* LaCu3P2 (space group C2/m): SOGGA density of states within about 0.4 eV of the Fermi level 0.253 states/eV per atom
* ordered Rb₃.₅K₀.₅HClBr₂ (space group Cm, no. 8): HSE06 density 2.874 g/cm³, mean distance to the nearest neighbour 3.237 Å, lattice constant a 16.28 Å, lattice constant b 9.456 Å, lattice constant c 9.471 Å, β of the conventional cell 125.3 °
* NaCuMnSe2 (space group Cm): r²SCAN+rVV10 largest spin moment on one atom 4.264 μB
* RbGeSbBr₆ (space group P312, no. 149), (112̄0) surface, 7.2 Å thin film: sX-LDA theoretical smallest direct gap 3.078 eV
* La3Ru2Cu4 (space group C2/m): HSE06 (remark: doubtful: it includes the strain energy of another functional's geometry) formation energy -0.12 eV/atom
* Ti4Co5Ag (space group P4/mmm), (110) surface, 6.3 Å film: r²SCAN+rVV10 (remark: doubtful: it includes the strain energy of another functional's geometry) surface energy 2.32 J/m2
* PbCdSnS₃ (space group P3m1, no. 156): r²SCAN+rVV10 hole mass (harmonic mean over directions) 0.450 m_e
* Mg3Rh3In (space group R-3m), neutral Rh-on-Mg antisite, 28-atom cell, from the pure elements: PET-OMAD-S (machine-learned potential) formation energy 2.07 eV